Simulation summary

1. hexagonal antiperovskite Ba3SbN (P6_3/mmc, hexagonal): r²SCAN+rVV10 magnitude of the Sb quadrupole coupling constant 46.6 MHz, highest nuclear quadrupole resonance frequency of antimony 14.0 MHz, Vzz at the N nucleus -0.70 ×10²¹ V/m², EFG asymmetry (N) 0.00, magnitude of the N quadrupole coupling constant 0.345 MHz, highest nuclear quadrupole resonance frequency of nitrogen 0.259 MHz